r2SCAN and r2SCAN+rVV10 predicts that CdI2-type MgI2 [P-3m1] has a static ε$_r$ of 7.
r2SCAN gives M'-holmium tantalate a static ε$_r$ of 16.
r2SCAN and r2SCAN+rVV10 gives orthorhombic SiS2 [Ibam] a static ε$_r$ of 5.
r2SCAN gives GaPSeS$_3$ [No. 1] a static ε$_r$ of 8.
r2SCAN predicts that MgSnP2 [I-42d] has a static ε$_r$ of 11.
r2SCAN gives SrY$_2$S$_4$ [No. 62] a static ε$_r$ of 16.
r2SCAN and HSE06 gives Mg$_2$Cr$_3$VS$_8$ [No. 166] a static ε$_r$ of 10.
r2SCAN gives Ca$_5$(PO$_4$)$_3$Cl [No. 176] a static ε$_r$ of 12.